Calculated properties

| Compound | Space group | System | Method | Remark | Result |
|---|---|---|---|---|---|
| CdCu₂SiS₄ | Pmn2₁, #31 | uniaxial [010] strain of +0.75% | r²SCAN | - | distance from copper to the furthest atom in its first coordination sphere 2.324 Å; mean transverse strain ε_trans -0.221 % |
| HgCu₂SiSeTe₃ | Cm, #8 | uniaxial [100] strain of -3.6% | r²SCAN | - | distance from copper to the furthest atom in its first coordination sphere 2.576 Å; mean transverse strain ε_trans 1.134 % |
| Cu₄AgLi₅ | Cmmm, #65 | uniaxial [100] strain of -1.5% | r²SCAN | - | distance from copper to the furthest atom in its first coordination sphere 2.649 Å; mean transverse strain ε_trans 0.407 % |
| Zn₆Au₂CuNb₃ | Cmmm, #65 | - | r²SCAN | - | distance from copper to the furthest atom in its first coordination sphere 2.779 Å |
| Cu₄K₄SeS₃ | Imm2, #44 | +1.2% (010) biaxial strain | HSE06 | - | distance from copper to the furthest atom in its first coordination sphere 2.464 Å; out-of-plane strain normal to (010) -0.643 % |
| NiCuO₂ | C2/m, #12 | +1% (001) biaxial strain | r²SCAN | doubtful | distance from copper to the furthest atom in its first coordination sphere 1.970 Å; out-of-plane strain normal to (001) -0.847 % |
| CuRu₄Ta₃ | Pmmm, #47 | uniaxial [001] strain of +1.5% | r²SCAN | - | distance from copper to the furthest atom in its first coordination sphere 3.206 Å; mean transverse strain ε_trans -0.449 % |
| SnCdCu₂SSe₃ | Cm, #8 | uniaxial [010] strain of +1% | r²SCAN | - | distance from copper to the furthest atom in its first coordination sphere 2.457 Å; mean transverse strain ε_trans -0.329 % |
| CuSi2P3 | Imm2 | at 9 GPa | r²SCAN | - | distance from copper to the furthest atom in its first coordination sphere 2.202 Å; ΔV/V_0 -6.981 % |
| CuPtLa₂ | Amm2, #38 | - | r²SCAN | - | distance from copper to the furthest atom in its first coordination sphere 3.199 Å |
| InAgCu₃ | Cm, #8 | at 5 GPa | r²SCAN | - | distance from copper to the furthest atom in its first coordination sphere 2.951 Å; ΔV/V_0 -3.662 % |
| CuNiRuTa | Pmmm, #47 | -0.8% (001) biaxial strain | r²SCAN | - | distance from copper to the furthest atom in its first coordination sphere 2.746 Å; out-of-plane strain normal to (001) 0.767 % |